Computed values

1. amorphous InGaZnO4 (a-InGaZnO4), O atom (bonded to 2 In and 2 Zn; 3.84 Å from the defect) at an O vacancy holding one H (charge +1; as H on metal; the missing O was bonded to 1 In, 1 Ga and 2 Zn; nearest metals Ga at 1.9 Å, In at 2.3 Å, Zn at 2.6 Å, Zn at 3.1 Å and In at 3.6 Å): LAK on r²SCAN geometries (remark: such values missed their lab check; a learned potential made the glass; includes a lasting rearrangement of the glass) ¹⁷O C_Q 2.54 MHz
2. amorphous 2:1:1 indium-gallium-zinc oxide, O atom (bonded to 3 In and 1 Ga; 2.97 Å from the defect) at interstitial H (charge -1; as H on metal; nearest metals Ga at 1.9 Å, In at 2.0 Å, Zn at 2.5 Å, In at 3.0 Å and In at 3.1 Å): LAK on r²SCAN geometries (remark: such values missed their lab check; a learned potential made the glass; usually not the lowest form at this charge) ¹⁷O C_Q 3.28 MHz
3. amorphous In-Zn oxide (In:Zn = 1:1), O atom (bonded to 3 In and 1 Zn at 2.06 to 2.27 Å), defect-free, quenched sample 3: HSE06 on r²SCAN geometries (remark: such values missed their lab check; a learned potential made the glass) ¹⁷O C_Q -2.04 MHz
4. amorphous 3:1:1 indium-gallium-zinc oxide, O atom (bonded to 3 In and 1 Zn; 3.03 Å from the defect) at an O vacancy holding one H (charge -1; as H on metal; the missing O was bonded to 3 In; nearest metals In at 1.8 Å, In at 2.0 Å, In at 2.5 Å, Zn at 2.6 Å and In at 3.6 Å): r2SCAN (remark: such values missed their lab check; a learned potential made the glass; metals trap two of the electrons, and in HSE06 such forms are almost never as stable as charge +1) ¹⁷O C_Q 2.07 MHz, EFG asymmetry parameter η 0.83
5. amorphous In-Zn-O with In:Zn = 1:3, O atom (bonded to 2 In and 1 Zn; 2.87 Å from the defect) at interstitial H (charge -1; as H on metal; nearest metals Zn at 1.6 Å, Zn at 1.7 Å, Zn at 2.6 Å, Zn at 2.6 Å and Zn at 2.8 Å): HSE06 on r²SCAN geometries (remark: such values missed their lab check; a learned potential made the glass; usually not the lowest form at this charge; includes a lasting rearrangement of the glass) ¹⁷O C_Q 5.65 MHz
6. amorphous In2O3, O atom (of a hydroxyl; neighbours In at 2.18 Å (which has 5 O), In at 2.20 Å (6 O), In at 2.25 Å (5 O); H at 0.972 Å; 0.97 Å from the defect) at interstitial H (charge +1; as a hydroxyl; nearest metals In at 2.6 Å, In at 2.6 Å, In at 2.7 Å, In at 3.1 Å and In at 3.3 Å): LAK on r²SCAN geometries (remark: such values missed their lab check; a learned potential made the glass) ¹⁷O C_Q -6.78 MHz, EFG asymmetry parameter η 0.43
7. amorphous 1:1:2 indium-gallium-zinc oxide, O atom (bonded to 3 In and 1 Zn; 3.08 Å from the defect) at an O vacancy (charge 0; the missing O was bonded to 1 In and 2 Zn; nearest metals In at 1.8 Å, Zn at 1.8 Å, Zn at 2.2 Å, Zn at 2.8 Å and In at 3.4 Å): HSE06 on r²SCAN geometries (remark: such values missed their lab check; a learned potential made the glass) ¹⁷O C_Q 4.35 MHz
8. amorphous 2:2:1 indium-gallium-zinc oxide, O atom (bonded to 2 In, 1 Ga and 1 Zn at 1.81 to 2.51 Å), non-defective cell, melt-quench realization 8: LAK on r²SCAN geometries (remark: such values missed their lab check; a learned potential made the glass; the sign means little, as η is near 1) ¹⁷O C_Q 2.41 MHz
9. amorphous Ga2O3 (a-Ga2O3), O atom (bonded to 3 Ga at 1.87 to 1.91 Å) (the higher in coupling of 2 such), non-defective cell, melt-quench realization 4: HSE06 on r²SCAN geometries (remark: such values missed their lab check; a learned potential made the glass) ¹⁷O C_Q 6.07 MHz
10. amorphous In-Zn-O with In:Zn = 1:5, O atom (bonded to 1 In and 3 Zn; 3.03 Å from the defect) at an O vacancy holding one H (charge +1; as H on metal; the missing O was bonded to 1 In and 4 Zn; nearest metals Zn at 1.8 Å, Zn at 2.2 Å, In at 2.2 Å, Zn at 2.6 Å and Zn at 2.7 Å): LAK on r²SCAN geometries (remark: such values missed their lab check; a learned potential made the glass) ¹⁷O C_Q 1.78 MHz
11. amorphous 4:1:1 indium-gallium-zinc oxide, O atom (bonded to 3 In and 1 Zn; 3.21 Å from the defect) at interstitial H (charge -1; as a hydroxyl; nearest metals Ga at 2.5 Å, In at 2.6 Å, In at 2.7 Å, Ga at 2.8 Å and In at 3.1 Å): LAK on r²SCAN geometries (remark: such values missed their lab check; a learned potential made the glass; metals trap two of the electrons, and in HSE06 such forms are almost never as stable as charge +1; includes a lasting rearrangement of the glass) ¹⁷O C_Q 1.83 MHz
12. amorphous Ga-Zn-O with Ga:Zn = 2:1, O atom (bonded to 2 Ga and 1 Zn; 3.56 Å from the defect) at an O vacancy holding one H (charge -1; as H on metal; the missing O was bonded to 3 Ga; nearest metals Ga at 1.4 Å, Ga at 1.6 Å, Ga at 2.2 Å, Ga at 3.4 Å and Zn at 3.4 Å): r2SCAN (remark: such values missed their lab check; a learned potential made the glass; metals trap two of the electrons, and in HSE06 such forms are almost never as stable as charge +1) ¹⁷O C_Q 4.91 MHz, EFG asymmetry parameter η 0.83